Computed values

harmonic transition-state theory on r2SCAN+rVV10//rev-vdW-DF2 run on the reaction SiBrN(CH3)2* → SiN(CH3)2* + Br* on Si-terminated TaSi2(10-12) (remark: the same calculation in rev-vdW-DF2 missed its lab check on barriers) finished: log10 of the forward rate constant in s⁻¹ at 200 °C = 5.7, log10 of the forward rate constant in s⁻¹ at 300 °C = 7.1, log10 of the forward rate constant in s⁻¹ at 400 °C = 8.0, common logarithm of the rate constant of the back reaction in s⁻¹ per site, at 300 °C and unit coverages = 3.4